Calculations on a shorted capacitor of polar (Pca21) Hf0.5Zr0.5O2 (001) between Mo(110) electrodes (8 cation planes thick, ordered alloy, bcc Mo strained to fit the film, abrupt single-domain model, polarization counted from cubic fluorite, polarized from bottom to top, with one added H atom between cation planes 5 and 6 from the bottom, one per 79 Å², neutral cell) with r2SCAN+rVV10 (remark: not checked against measurements) yield a d(H–O) from the added H to the nearest O, relaxed of 0.97 Å and a d(H–Hf) from the added H to the nearest Hf, relaxed of 2.44 Å.